Within HSE06 ΔSCF on r2SCAN+rVV10 geometries, a B atom (in BF2; bonded to 2 F, and to O of the surface) of reacted BF3 (split into BF2 (on O) and F (on Si)) on dehydrated amorphous SiO$_2$ with strained, exposed Si sites and 1.4 free OH/nm² (coverage = 0.69/nm2) (remark: not checked against measurements; one small patch, and a learned potential made the glass; the surface is metastable, as it has a lower form; other products may be lower) is found to have a shift in B 1s core ionisation energy relative to boron attached to 3 F in BF$_3$ gas of -1.95 eV.
Within r2SCAN ΔSCF, nitrogen-site carbon (CN) in hexagonal BN (at the measured lattice, charge -1, atom: B with 1 C at 1.46 Å and 2 N at 1.47 Å, 1.5 Å from the defect) (remark: such values missed their lab check, which had only other elements) is found to have a B 1s XPS chemical shift relative to the defect-free host of -2.89 eV, an initial-state contribution to the B 1s core-level shift relative to the perfect crystal of -2.58 eV and a screening contribution to the B 1s binding-energy shift with respect to the pristine crystal of -0.31 eV.
Within HSE06 ΔSCF on r2SCAN+rVV10 geometries, a B atom (in BCl2; bonded to 2 Cl, and to O of the surface) of reacted BCl3 (split into BCl2HO (with OH from the slab, with no bond to the surface) and Cl (on Si)) on (OH + H)/Si(100)-(2×1) (one pair per dimer, all OH on one side of the row) (coverage = 0.85/nm2) (remark: not checked against measurements; other products may be lower) is found to have a shift in B 1s core ionisation energy relative to boron attached to 3 Cl in BCl$_3$ gas of -2.51 eV.
A boron–phosphorus defect pair (BGa–PN) in GaN (charge 0, atom: B with 3 N at 1.64 to 1.65 Å and 1 P at 1.96 Å, part of the defect) was studied in HSE06 ΔSCF on r2SCAN geometries (remark: such values missed their lab check, which had only other elements), where its B 1s core-level binding energy shift relative to substitutional B on the Ga site in charge state 0 equals -0.75 eV.
A boron–oxygen defect pair (BC–OC) in 4H-SiC (4H polytype, charge +1, on the C site with 4 Si at 1.89 Å and the C site with 4 Si at 1.88 to 1.90 Å, atom: B with 4 Si at 1.85 to 1.95 Å, part of the defect) was studied in HSE06 ΔSCF on r2SCAN geometries (remark: such values missed their lab check, which had only other elements), where its B 1s core-level binding energy shift relative to substitutional B on the Si site in charge state -1 equals -2.85 eV.